DFT results

1. gas-phase reaction Al(EtCp) → Al + EtCp: a collision-limit estimate on ωB97M(2)//PBE0-D3(BJ) with Lindemann falloff (remark: not checked against measurements) log10 of an upper bound on the rate constant in s⁻¹ (300 °C, in 100 Pa of N2) -18.6
2. gas-phase reaction Al(CH3CH(CH2)CH3)2(dmap) → Al(CH3CH(CH2)CH3)(dmap) + CH3CH(CH2)CH3, dmap: 1-dimethylamino-2-propoxide: a collision-limit estimate on PBE0-D3(BJ) with Lindemann falloff (remark: not checked against measurements) log10 of an upper bound on the rate constant in s⁻¹ (300 °C, in 100 Pa of N2) -8.9
3. the gas-phase reaction CH3N(CH3)CH2CHNCH3 → CH3NCHCH2 + N(CH3)2: a collision-limit estimate on r2SCAN-D4//PBE0-D3(BJ) with Lindemann falloff (remark: not checked against measurements) log10 of an upper bound on the rate constant in s⁻¹ (300 °C, in 100 Pa of N2) -1.2
4. gas-phase reaction CH3CH(OH)CH2NCH2 → CH3CHOH + CH2NCH2: a collision-limit estimate on PBE0-D3(BJ) with Lindemann falloff (remark: not checked against measurements) log10 of an upper bound on the rate constant in s⁻¹ (300 °C, in 100 Pa of N2) -6.7
5. the gas-phase reaction CH3NH2 → CH3 + NH2: a collision-limit estimate on ωB97M(2)//PBE0-D3(BJ) with Lindemann falloff (remark: not checked against measurements) log10 of an upper bound on the rate constant in s⁻¹ (300 °C, in 100 Pa of N2) -16.8
6. gas-phase reaction Cu(P(CH3)3)Cp → Cu(P(CH3)3) + Cp: a collision-limit estimate on CCSD(T)//PBE0-D3(BJ) with Lindemann falloff (remark: not checked against measurements) log10 of an upper bound on the rate constant in s⁻¹ (300 °C, in 100 Pa of N2) -16.0
7. gas-phase reaction Al(C2H5)2F → Al(C2H5)2 + F: a collision-limit estimate on ωB97M-V//PBE0-D3(BJ) with Lindemann falloff (remark: not checked against measurements) log10 of an upper bound on the rate constant in s⁻¹ (300 °C, in 100 Pa of N2) -44.5
8. the gas-phase reaction Ni(iPr-dad)2 → Ni(CH3CH(CH3)NCHCHNCHCH3)(iPr-dad) + CH3, iPr-dad: 1,4-diisopropyl-1,4-diazabutadiene: a collision-limit estimate on ωB97M-V//PBE0-D3(BJ) with Lindemann falloff (remark: not checked against measurements; spin-contaminated; a ground state's spin is unsure) log10 of an upper bound on the rate constant in s⁻¹ (300 °C, in 100 Pa of N2) -1.0
9. gas-phase reaction Ru(acac)2(CO)2 → Ru(acac)2(CO) + CO, acac: acetylacetonate: a collision-limit estimate on PBE0-D3(BJ) with Lindemann falloff (remark: not checked against measurements) log10 of an upper bound on the rate constant in s⁻¹ (300 °C, in 100 Pa of N2) 2.2
10. gas-phase reaction SiBrI3 → SiI3 + Br: a collision-limit estimate on ωB97M-V//PBE0-D3(BJ) with Lindemann falloff (remark: not checked against measurements) log10 of an upper bound on the rate constant in s⁻¹ (300 °C, in 100 Pa of N2) -14.9
11. gas-phase reaction AlH2(EtCp) → AlH + EtCpH, EtCpH: 1-ethylcyclopentadiene: transition-state theory on ωB97M(2)//PBE0-D3(BJ) with Lindemann falloff (remark: the same calculation in ωB97M-V missed its lab check on main-group rates; a bond opens before this saddle, over an unknown barrier) log10 of an upper bound on the rate constant in s⁻¹ (300 °C, in 100 Pa of N2) -6.2
12. gas-phase reaction Al(CH3CH(CH2)CH3)2(CH2CHCH2) → Al(CH3CH(CH2)CH3)(CH2CHCH2) + CH3CH(CH2)CH3: a collision-limit estimate on ωB97M(2)//PBE0-D3(BJ) with Lindemann falloff (remark: not checked against measurements) log10 of an upper bound on the rate constant in s⁻¹ (300 °C, in 100 Pa of N2) -8.5
13. gas-phase reaction Al(N(CH3)2)I2 → AlI2 + N(CH3)2: a collision-limit estimate on r2SCAN-D4//PBE0-D3(BJ) with Lindemann falloff (remark: not checked against measurements) log10 of an upper bound on the rate constant in s⁻¹ (300 °C, in 100 Pa of N2) -11.3
14. the gas-phase reaction AlH2Br → AlH2 + Br: a collision-limit estimate on ωB97M(2)//PBE0-D3(BJ) with Lindemann falloff (remark: not checked against measurements) log10 of an upper bound on the rate constant in s⁻¹ (300 °C, in 100 Pa of N2) -27.0
15. gas-phase reaction RuCp2 → RuCp + Cp: a collision-limit estimate on CCSD(T)//PBE0-D3(BJ) with Lindemann falloff (remark: not checked against measurements) log10 of an upper bound on the rate constant in s⁻¹ (300 °C, in 100 Pa of N2) -33.3
16. gas-phase reaction cyclo[CH(SiH3)CHCHCHCH] → Cp + SiH3: a collision-limit estimate on CCSD(T)//PBE0-D3(BJ) with Lindemann falloff (remark: not checked against measurements) log10 of an upper bound on the rate constant in s⁻¹ (300 °C, in 100 Pa of N2) -8.1
17. gas-phase reaction SiCl2 → SiCl + Cl: a collision-limit estimate on PBE0-D3(BJ) with Lindemann falloff (remark: not checked against measurements) log10 of an upper bound on the rate constant in s⁻¹ (300 °C, in 100 Pa of N2) -29.0
18. gas-phase reaction PH3 → PH2 + H: a collision-limit estimate on r2SCAN-D4//PBE0-D3(BJ) with Lindemann falloff (remark: not checked against measurements) log10 of an upper bound on the rate constant in s⁻¹ (300 °C, in 100 Pa of N2) -19.0
19. gas-phase reaction AlH2(dmap) → AlH(dmap) + H, dmap: 1-dimethylamino-2-propoxide: a collision-limit estimate on CCSD(T)//PBE0-D3(BJ) with Lindemann falloff (remark: not checked against measurements) log10 of an upper bound on the rate constant in s⁻¹ (300 °C, in 100 Pa of N2) -17.1
20. the gas-phase reaction CH3N(CH3)CHCHN(CH3)CH3 → 2 CH3N(CH)CH3: a collision-limit estimate on PBE0-D3(BJ) with Lindemann falloff (remark: not checked against measurements) log10 of an upper bound on the rate constant in s⁻¹ (300 °C, in 100 Pa of N2) -15.5
21. gas-phase reaction BHBr2 → BBr2 + H: a collision-limit estimate on CCSD(T)//PBE0-D3(BJ) with Lindemann falloff (remark: not checked against measurements) log10 of an upper bound on the rate constant in s⁻¹ (300 °C, in 100 Pa of N2) -26.5
22. gas-phase reaction SiCl3OCH(CH3)2 → SiCl3OC(CH3)2 + H: a collision-limit estimate on CCSD(T)//PBE0-D3(BJ) with Lindemann falloff (remark: not checked against measurements) log10 of an upper bound on the rate constant in s⁻¹ (300 °C, in 100 Pa of N2) -19.6
23. gas-phase reaction Rh(acac)3 → Rh(acac)2(CH3) + CH3C(O)CHCO, acac: acetylacetonate: transition-state theory on ωB97M(2)//PBE0-D3(BJ) with Lindemann falloff (remark: the same calculation in ωB97M-V missed its lab check on main-group rates; a bond opens before this saddle, over an unknown barrier) log10 of an upper bound on the rate constant in s⁻¹ (300 °C, in 100 Pa of N2) -7.8
24. gas-phase reaction (CH3)3CNH2 → CH3C(CH3)NH2 + CH3: a collision-limit estimate on ωB97M-V//PBE0-D3(BJ) with Lindemann falloff (remark: not checked against measurements) log10 of an upper bound on the rate constant in s⁻¹ (300 °C, in 100 Pa of N2) -11.6